DFT results

* orthorhombic NiCo<sub>3</sub>Si<sub>8</sub> in Cmmm, (010) in-plane biaxial strain of +1.6%: GGA-PBE maximum first-shell Co–neighbour separation r<sub>max</sub> 2.339 Å, strain component in the direction normal to (010) -1.838 %
* orthorhombic FeCo<sub>3</sub> in Cmmm, (001) in-plane biaxial strain of +2.4%: GGA-PBEsol maximum first-shell Co–neighbour separation r<sub>max</sub> 2.529 Å, strain component in the direction normal to (001) -1.568 %
* monoclinic Co<sub>4</sub>GeSi<sub>3</sub> in P2<sub>1</sub>, pressurized to 7.5 GPa: GGA-PBE maximum first-shell Co–neighbour separation r<sub>max</sub> 2.786 Å, (V − V<sub>0</sub>)/V<sub>0</sub> -3.336 %
* Fe3RhCo2 in Pmma, +0.8% uniaxial strain along [001]: GGA-PBE maximum first-shell Co–neighbour separation r<sub>max</sub> 2.969 Å, average Poisson strain -0.320 %
* orthorhombic cobalt monoboride in Pnma, pressurized to 5 GPa: r²SCAN maximum first-shell Co–neighbour separation r<sub>max</sub> 2.117 Å, (V − V<sub>0</sub>)/V<sub>0</sub> -1.465 %
* monoclinic Co<sub>2</sub>GeSi in P2<sub>1</sub>, +4.5% [100] uniaxial strain: GGA-PBE maximum first-shell Co–neighbour separation r<sub>max</sub> 2.908 Å, average Poisson strain -1.281 %
* monoclinic FeCo<sub>3</sub>Ni in Cm, (001) in-plane biaxial strain of -1.5%: GGA-PBEsol maximum first-shell Co–neighbour separation r<sub>max</sub> 2.503 Å, strain component in the direction normal to (001) 1.563 %
* orthorhombic CoFe in Pmm2, (001) in-plane biaxial strain of -1%: GGA-PBEsol maximum first-shell Co–neighbour separation r<sub>max</sub> 2.439 Å, strain component in the direction normal to (001) 0.713 %
* orthorhombic FeCoPtNi in Pmmm, (001) in-plane biaxial strain of -1%: GGA-PBE maximum first-shell Co–neighbour separation r<sub>max</sub> 2.621 Å, strain component in the direction normal to (001) 0.973 %
* orthorhombic FeCoMnNi in Pmmm: GGA-PBEsol maximum first-shell Co–neighbour separation r<sub>max</sub> 2.450 Å
* orthorhombic CoAgSi<sub>2</sub> in Pmc2<sub>1</sub>: GGA-PBEsol maximum first-shell Co–neighbour separation r<sub>max</sub> 2.394 Å
* orthorhombic CaCo<sub>2</sub>O<sub>4</sub> in Cmcm: LDA maximum first-shell Co–neighbour separation r<sub>max</sub> 2.055 Å